Within RPBE//rev-vdW-DF2, AlH(CH<sub>3</sub>)<sub>2</sub>F* on Al-terminated RuAl(100) (remark: the same calculation in rev-vdW-DF2 missed its lab check) is found to have a formation energy relative to Al(s), CH<sub>4</sub>(g), HF(g) and H<sub>2</sub>(g) of -1.42 eV.
interstitial oxygen in amorphous InGaZnO<sub>4</sub> (at a site where it rests at charge 0 as a peroxide ion, with O bonded to Ga at 2.00 Å, Zn at 2.28 Å, and O bonded to Ga at 1.93 Å, Zn at 2.14 Å, In at 2.43 Å, Fermi level at the conduction band minimum, against ½O2) was studied in HSE06 (relaxed in HSE06) (remark: a learned potential made the glass; not checked against measurements, and a related check on crystals missed; one site in one model; includes a lasting rearrangement of the glass), where its ΔE<sub>f</sub> (charge -2) equals -0.93 eV.
Hf interstitial (Hf_i) near the interface, m-HfO<sub>2</sub>(001) on a-SiO<sub>2</sub> (1.1 Å into the amorphous SiO2 from interface 2, bonded to 5 O at charge +4, bonded to 6 O at charge -2, Fermi level at the VBM of monoclinic HfO2, against hcp Hf) was studied in hybrid DFT (HSE06) (remark: one site in one model; includes a wider rearrangement of the stack; the defect moves or rebonds away from this site; not converged with the cell's size; a hybrid's energy for a metal is a doubtful reference; not checked against measurements), where its ΔE<sub>f</sub>, charge state +4 equals -14.86 eV.
Within HISS, F_O in amorphous In-Ga-Zn-O (In:Ga:Zn = 1:3:2) (at an O site originally bonded to Ga at 1.82 Å, Ga at 1.83 Å, Zn at 1.99 Å, Fermi level at the conduction band minimum, against ½F2 and ½O2) (remark: a learned potential made the glass; not checked against measurements; one site in one model; the ion has left its site, so it's more like an interstitial near a neutral vacancy) is found to have a ΔE<sub>f</sub> (charge -1) of 0.41 eV.
Within HISS, interstitial molecular O<sub>2</sub> in amorphous gallium zinc oxide (Ga:Zn = 1:2) (at a site beside a void where it rests at charge 0 as a triplet O2 molecule, with O bonded to no metal, and O bonded to no metal, Fermi level at the conduction band minimum, against O2 gas) (remark: a learned potential made the glass; not checked against measurements, and a related check on crystals missed; without dispersion; one site in one model; includes a lasting rearrangement of the glass) is found to have a ΔE<sub>f</sub> (charge -1) of -0.92 eV and a ΔE<sub>f</sub> (charge -2) of -1.80 eV.
Within rev-vdW-DF2, cyclo[CH2CH2CH2CHCHCH] adsorbed on Si-terminated C49-TiSi2(021) (axes a < c < b) (remark: this method missed its lab check; the surface itself rearranges) is found to have a formation energy with CH<sub>4</sub>(g) and H<sub>2</sub>(g) as reference states of 4.59 eV.
SiCl<sub>2</sub>OH on Si-terminated tetragonal WSi<sub>2</sub>(112) was studied in optB88-vdW//rev-vdW-DF2 (remark: the same calculation in rev-vdW-DF2 missed its lab check; some starts fell apart, so it may be short-lived), where its formation energy ΔE<sub>f</sub> with respect to gaseous H<sub>2</sub>O, SiH<sub>4</sub>, HCl and H<sub>2</sub> equals -3.66 eV.
Within RPBE//rev-vdW-DF2, AlHI adsorbed on Al-terminated Al3Ti(110) (remark: the same calculation in rev-vdW-DF2 missed its lab check) is found to have a formation energy with respect to solid Al and gas-phase HI of -1.53 eV.
Within HISS, interstitial H near the interface of amorphous SiO2 on amorphous InGaZnO4 (model 2) (2.0 Å into the amorphous SiO2 from interface 2, bonded to 1 O at charge +1, bonded to 1 Ga + 1 In at charge -1, Fermi level at the VBM of amorphous InGaZnO4, against H2 molecules) (remark: one site in one model; its depth differs with its charge; not checked against measurements) is found to have a ΔE<sub>f</sub>, charge state -1 of 4.17 eV.
Within rev-vdW-DF2, Cp adsorbed on Rh(111) precovered with 9.9 O per nm² (1.01 nm² cell) (remark: this method missed its lab check on clean surfaces; the search may have missed a lower arrangement of the layer) is found to have a formation energy with CH<sub>4</sub>(g) and H<sub>2</sub>(g) as reference states of 4.95 eV and an adsorption energy difference from the bare surface (positive if weaker) of 1.35 eV.
atomic Si adsorbed on Si-terminated ZrSi2(021) (axes c < a < b) was studied in rev-vdW-DF2 (remark: this method missed its lab check), where its formation energy with SiH<sub>4</sub>(g) and H<sub>2</sub>(g) as reference states equals -0.44 eV.
Within DD-PBE0, interstitial F in amorphous In-Ga-Zn-O with an In:Ga:Zn atomic ratio of 5:1:3 (at a site where it rests at charge -1 as a fluoride ion, with F bonded to In at 2.23 Å, In at 2.27 Å, In at 2.32 Å, Fermi level at the conduction band minimum, against ½F2) (remark: a learned potential made the glass; not checked against measurements; one site in one model) is found to have a ΔE<sub>f</sub> (charge -1) of -2.74 eV.